DFT results

HSE gives tetragonal Sr₂CaWO₆ an enthalpy of formation of -2.82 eV per atom.
r²SCAN predicts that a (130) slab of barium erbium copper sulfide (BaErCuS₃) in #63 has an E_surf of 0.51 J m⁻².